Calculated properties

## PbSn₃Te₄ (No. 65), indium on the tin site (site 1 of 2), 1 in 12
DFT-HSE06 results
calculated gap between filled and empty levels: 0.000 eV

## Ca₂Au₄SO₇ (No. 1), close pair
r²SCAN+rVV10 results
interaction energy of the pair (negative for attraction): -0.475 eV

## ZnInGa (No. 12), (001) facet, 6.0 Å film
rev-vdW-DF2 results
work function: 4.21 eV

## stannite Cu₂CdSnSe₄ (No. 121)
DFT-HSE06 results
calculated gap between filled and empty levels: 0.682 eV